Simulation summary

PBEsol ΔSCF on r2SCAN+rVV10 geometries run on α-cristobalite SiO2(101) slab carrying 4.9 OCH3 per nm² of surface, surface O atom (bonded to C and Si, and to Al of the adsorbate; 0.9 Å below the adsorbate-free surface's top heavy atom) beside reacted AlCl3 (split into AlCl2 (on O) and CH3Cl (with CH3 from the slab, with no bond to the surface)), areal coverage of 0.61 per square nanometer (remark: its lab check passed, but had no case like this; other products may be lower) finished: E_B(O 1s) (adsorbate-free surface E_vac = 0, calibrated to one experimental line) = 538.86 eV, O 1s binding energy shift relative to the substrate peak = 1.99 eV